{"compound": "amorphous mixed oxide of indium, gallium and zinc in the atomic proportions 5:1:3", "system": "Zn atom (bonded to 5 O; 3.43 Å from the defect) at an O vacancy holding one H (charge -1; as H on metal; the missing O was bonded to 3 In and 1 Zn; nearest metals In at 2.0 Å, In at 2.0 Å, Zn at 2.3 Å, In at 2.5 Å and In at 3.7 Å)", "method": "r2SCAN", "remark": "not checked against measurements; a learned potential made the glass; it may ionize in a larger cell; metals trap two of the electrons, and in HSE06 such forms are almost never as stable as charge +1; without the cell's charged background, about 0.2 eV higher per unit of positive charge; with the core hole its sign may differ", "initial-state Zn 1s binding-energy shift (relative to its element's mean in the defect-free film) [eV]": -0.57, "initial-state Zn 1s binding-energy shift (relative to the same atom without the defect) [eV]": -0.01}
{"compound": "amorphous indium-zinc oxide (1:1 In:Zn)", "system": "Zn atom (bonded to 4 O; 3.74 Å from the defect) at an O vacancy with one H 2.3 Å away (charge -1; as H on metal; the missing O was bonded to 1 In and 3 Zn; the metals nearest to the vacant site are In at 1.9 Å, Zn at 2.0 Å, Zn at 2.2 Å, Zn at 2.2 Å and In at 3.0 Å)", "method": "r2SCAN", "remark": "not checked against measurements; a learned potential made the glass; it may ionize in a larger cell; metals trap two of the electrons, and in HSE06 such forms are almost never as stable as charge +1; without the cell's charged background, about 0.2 eV higher per unit of positive charge; with the core hole its sign may differ", "initial-state Zn 1s binding-energy shift (relative to its element's mean in the defect-free film) [eV]": -0.05, "initial-state Zn 1s binding-energy shift (relative to the same atom without the defect) [eV]": -0.30}
{"compound": "InGaZnO4 (amorphous, low density, 5.24 g/cm³)", "system": "Zn atom (bonded to 4 O; 2.96 Å from the defect) at an O vacancy holding one H (charge -1; as H on metal; the missing O was bonded to 1 In, 1 Ga and 1 Zn; nearest metals Ga at 1.5 Å, Zn at 1.7 Å, In at 2.3 Å, Zn at 3.0 Å and Zn at 3.3 Å)", "method": "r2SCAN", "remark": "not checked against measurements; a learned potential made the glass; it may ionize in a larger cell; metals trap two of the electrons, and in HSE06 such forms are almost never as stable as charge +1; without the cell's charged background, about 0.2 eV higher per unit of positive charge; with the core hole its sign may differ", "initial-state Zn 1s binding-energy shift (relative to its element's mean in the defect-free film) [eV]": 0.12, "initial-state Zn 1s binding-energy shift (relative to the same atom without the defect) [eV]": -0.14}
{"compound": "amorphous gallium-zinc oxide (1:1 Ga:Zn)", "system": "Zn atom (bonded to 4 O; 3.70 Å from the defect) at an O vacancy holding one H (charge -1; as H on metal; the missing O was bonded to 1 Ga and 2 Zn; nearest metals Ga at 1.7 Å, Zn at 2.0 Å, Zn at 2.3 Å, Zn at 2.8 Å and Ga at 3.6 Å)", "method": "r2SCAN", "remark": "not checked against measurements; a learned potential made the glass; it may ionize in a larger cell; metals trap two of the electrons; without the cell's charged background, about 0.2 eV higher per unit of positive charge; with the core hole its sign may differ", "initial-state Zn 1s binding-energy shift (relative to its element's mean in the defect-free film) [eV]": -0.13, "initial-state Zn 1s binding-energy shift (relative to the same atom without the defect) [eV]": 0.06}
{"compound": "amorphous In-Ga-Zn oxide (In:Ga:Zn = 3:2:1)", "system": "Zn atom (neighbours O at 2.00, 2.05, 2.06 and 2.07 Å; H at 1.71 Å; nearest metal In at 3.08 Å; 1.71 Å from the defect) at an O vacancy with one H 2.9 Å away (charge -1; as H on metal; the missing O was bonded to 1 In, 1 Ga and 2 Zn; the metals nearest to the vacant site are Ga at 1.7 Å, In at 1.9 Å, Zn at 2.2 Å, Zn at 2.3 Å and In at 3.6 Å)", "method": "r2SCAN", "remark": "not checked against measurements; a learned potential made the glass; it may ionize in a larger cell; metals trap two of the electrons, and in HSE06 such forms are almost never as stable as charge +1; without the cell's charged background, about 0.2 eV higher per unit of positive charge; with the core hole its sign may differ", "initial-state Zn 1s binding-energy shift (relative to its element's mean in the defect-free film) [eV]": -0.04, "initial-state Zn 1s binding-energy shift (relative to the same atom without the defect) [eV]": -0.12}
{"compound": "amorphous mixed oxide of indium, gallium and zinc in the atomic proportions 3:1:2", "system": "Zn atom (with a share of the trapped electrons; neighbours O at 1.90, 2.08 and 2.35 Å; nearest metal Ga at 2.42 Å; 2.07 Å from the defect) at an O vacancy holding one H (charge -1; as H on metal; the missing O was bonded to 1 In, 1 Ga and 2 Zn; nearest metals Ga at 2.0 Å, Zn at 2.1 Å, Zn at 2.1 Å, In at 2.5 Å and Ga at 3.3 Å)", "method": "r2SCAN", "remark": "not checked against measurements; a learned potential made the glass; it may ionize in a larger cell; metals trap two of the electrons, and in HSE06 such forms are almost never as stable as charge +1; without the cell's charged background, about 0.2 eV higher per unit of positive charge; with the core hole its sign may differ", "initial-state Zn 1s binding-energy shift (relative to its element's mean in the defect-free film) [eV]": 0.72, "initial-state Zn 1s binding-energy shift (relative to the same atom without the defect) [eV]": 0.56}
{"compound": "amorphous mixed oxide of indium, gallium and zinc in the atomic proportions 1:3:6", "system": "Zn atom (bonded to 4 O; to 5 O without the defect; 3.65 Å from the defect) at interstitial H (charge -1; as a hydroxyl; nearest metals Zn at 2.5 Å, Zn at 2.6 Å, In at 2.7 Å, In at 2.8 Å and In at 3.1 Å)", "method": "r2SCAN", "remark": "not checked against measurements; a learned potential made the glass; metals trap two of the electrons, and in HSE06 such forms are almost never as stable as charge +1; without the cell's charged background, about 0.2 eV higher per unit of positive charge; with the core hole its sign may differ", "initial-state Zn 1s binding-energy shift (relative to its element's mean in the defect-free film) [eV]": 0.19, "initial-state Zn 1s binding-energy shift (relative to the same atom without the defect) [eV]": 0.64}
{"compound": "amorphous gallium-zinc oxide (1:5 Ga:Zn)", "system": "Zn atom (bonded to 4 O; 3.92 Å from the defect) at interstitial H (charge -1; as H on metal; nearest metals Zn at 1.6 Å, Zn at 1.7 Å, Zn at 3.1 Å, Zn at 3.5 Å and Ga at 3.5 Å)", "method": "r2SCAN", "remark": "not checked against measurements; a learned potential made the glass; usually not the lowest form at this charge; includes a lasting rearrangement of the glass; without the cell's charged background, about 0.2 eV higher per unit of positive charge; with the core hole its sign may differ", "initial-state Zn 1s binding-energy shift (relative to its element's mean in the defect-free film) [eV]": 0.12, "initial-state Zn 1s binding-energy shift (relative to the same atom without the defect) [eV]": 0.24}
{"compound": "amorphous indium-zinc oxide (2:1 In:Zn)", "system": "Zn atom (bonded to 4 O; 2.84 Å from the defect) at an O vacancy with one H 3.7 Å away (charge -1; as H on metal; the missing O was bonded to 1 In and 2 Zn; the metals nearest to the vacant site are Zn at 1.7 Å, In at 1.8 Å, Zn at 1.8 Å, Zn at 3.0 Å and In at 3.4 Å)", "method": "r2SCAN", "remark": "not checked against measurements; a learned potential made the glass; it may ionize in a larger cell; metals trap two of the electrons, and in HSE06 such forms are almost never as stable as charge +1; without the cell's charged background, about 0.2 eV higher per unit of positive charge; with the core hole its sign may differ", "initial-state Zn 1s binding-energy shift (relative to its element's mean in the defect-free film) [eV]": -0.26, "initial-state Zn 1s binding-energy shift (relative to the same atom without the defect) [eV]": 0.04}
{"compound": "amorphous In-Zn oxide (In:Zn = 1:3)", "system": "Zn atom (bonded to 5 O; 3.39 Å from the defect) at an O vacancy holding one H (charge +1; as H on metal; the missing O was bonded to 1 In and 3 Zn; nearest metals Zn at 1.8 Å, In at 2.1 Å, Zn at 2.5 Å, Zn at 2.6 Å and Zn at 2.9 Å)", "method": "r2SCAN", "remark": "not checked against measurements; a learned potential made the glass; without the cell's charged background, about 0.2 eV higher per unit of positive charge; with the core hole its sign may differ", "initial-state Zn 1s binding-energy shift (relative to its element's mean in the defect-free film) [eV]": 0.31, "initial-state Zn 1s binding-energy shift (relative to the same atom without the defect) [eV]": -0.04}
{"compound": "amorphous indium-zinc oxide (1:2 In:Zn)", "system": "Zn atom (bonded to 4 O; 3.91 Å from the defect) at an O vacancy (charge +2; the missing O was bonded to 1 In and 3 Zn; nearest metals Zn at 2.5 Å, In at 2.8 Å, Zn at 2.9 Å, Zn at 3.0 Å and Zn at 3.1 Å)", "method": "r2SCAN", "remark": "not checked against measurements; a learned potential made the glass; without the cell's charged background, about 0.2 eV higher per unit of positive charge; with the core hole its sign may differ", "initial-state Zn 1s binding-energy shift (relative to its element's mean in the defect-free film) [eV]": 0.16, "initial-state Zn 1s binding-energy shift (relative to the same atom without the defect) [eV]": -0.01}
{"compound": "amorphous In-Ga-Zn oxide (In:Ga:Zn = 2:1:3)", "system": "Zn atom (bonded to 4 O; to 3 O without the defect; 3.43 Å from the defect) at an O vacancy (charge +2; the missing O was bonded to 1 Ga and 2 Zn; nearest metals Zn at 2.0 Å, Ga at 2.4 Å, Zn at 2.7 Å, Zn at 2.8 Å and Ga at 3.3 Å)", "method": "r2SCAN", "remark": "not checked against measurements; a learned potential made the glass; includes a lasting rearrangement of the glass; without the cell's charged background, about 0.2 eV higher per unit of positive charge; with the core hole its sign may differ", "initial-state Zn 1s binding-energy shift (relative to its element's mean in the defect-free film) [eV]": 0.29, "initial-state Zn 1s binding-energy shift (relative to the same atom without the defect) [eV]": -0.22}
{"compound": "amorphous gallium-zinc oxide (1:2 Ga:Zn)", "system": "Zn atom (bonded to 4 O; 3.46 Å from the defect) at an O vacancy (charge +2; the missing O was bonded to 1 Ga and 2 Zn; nearest metals Zn at 1.8 Å, Ga at 1.9 Å, Zn at 2.2 Å, Ga at 3.1 Å and Zn at 3.4 Å)", "method": "r2SCAN", "remark": "not checked against measurements; a learned potential made the glass; includes a lasting rearrangement of the glass; without the cell's charged background, about 0.2 eV higher per unit of positive charge; with the core hole its sign may differ", "initial-state Zn 1s binding-energy shift (relative to its element's mean in the defect-free film) [eV]": -0.17, "initial-state Zn 1s binding-energy shift (relative to the same atom without the defect) [eV]": -0.15}
{"compound": "amorphous mixed oxide of indium, gallium and zinc in the atomic proportions 1:1:4", "system": "Zn atom (bonded to 4 O; 3.71 Å from the defect) at an O vacancy with one H 3.6 Å away (charge -1; as H on metal; the missing O was bonded to 2 In and 2 Zn; the metals nearest to the vacant site are In at 1.8 Å, In at 2.1 Å, Zn at 2.3 Å, Zn at 2.4 Å and In at 3.5 Å)", "method": "r2SCAN", "remark": "not checked against measurements; a learned potential made the glass; it may ionize in a larger cell; metals trap two of the electrons, and in HSE06 such forms are almost never as stable as charge +1; without the cell's charged background, about 0.2 eV higher per unit of positive charge; with the core hole its sign may differ", "initial-state Zn 1s binding-energy shift (relative to its element's mean in the defect-free film) [eV]": 0.01, "initial-state Zn 1s binding-energy shift (relative to the same atom without the defect) [eV]": 0.17}
{"compound": "amorphous mixed oxide of indium, gallium and zinc in the atomic proportions 4:1:1", "system": "Zn atom (bonded to 4 O; 3.54 Å from the defect) at interstitial H (charge +1; as a hydroxyl; nearest metals Ga at 2.7 Å, In at 2.7 Å, In at 2.8 Å, In at 2.9 Å and In at 3.0 Å)", "method": "r2SCAN", "remark": "not checked against measurements; a learned potential made the glass; includes a lasting rearrangement of the glass; without the cell's charged background, about 0.2 eV higher per unit of positive charge; with the core hole its sign may differ", "initial-state Zn 1s binding-energy shift (relative to its element's mean in the defect-free film) [eV]": -0.11, "initial-state Zn 1s binding-energy shift (relative to the same atom without the defect) [eV]": -0.23}
{"compound": "amorphous gallium-zinc oxide (2:1 Ga:Zn)", "system": "Zn atom (bonded to 4 O; 2.32 Å from the defect) at interstitial H (charge +1; as a hydroxyl; nearest metals Zn at 2.3 Å, Ga at 2.4 Å, Ga at 2.9 Å, Zn at 3.0 Å and Ga at 3.1 Å)", "method": "r2SCAN", "remark": "not checked against measurements; a learned potential made the glass; includes a lasting rearrangement of the glass; without the cell's charged background, about 0.2 eV higher per unit of positive charge; with the core hole its sign may differ", "initial-state Zn 1s binding-energy shift (relative to its element's mean in the defect-free film) [eV]": -0.10, "initial-state Zn 1s binding-energy shift (relative to the same atom without the defect) [eV]": -0.14}